Task: estimate the r2SCAN+U result for Na2MnF5 in P4/m.
Answer: net spin moment 0.0 μB/atom

Q: What does DFT-PBEsol give for PbRh2Y in Fm-3m, no. 225?
A: The net spin moment is 0.0 μB/atom.

Q: What does r2SCAN+U give for Ti2LaBaO6 in Fm-3m, no. 225?
A: The net spin moment is 0.1 μB/atom.

Q: What does HSEsol give for GaLuN2 in P3m1, no. 156?
A: The net spin moment is 0.0 μB/atom.

Q: What does DFT-PBEsol give for HgPbF6 in R-3, no. 148?
A: The net spin moment is 0.0 μB/atom.

Q: What does DFT-r2SCAN give for CaCdO2 in I41/amd?
A: The net spin moment is 0.0 μB/atom.

Task: estimate the r2SCAN+D3 result for lutetium carbodiimide in R32, no. 155.
Answer: net spin moment 0.0 μB/atom

Task: estimate the DFT-r2SCAN result for NbMgCsO4 in F-43m, no. 216.
Answer: net spin moment 0.0 μB/atom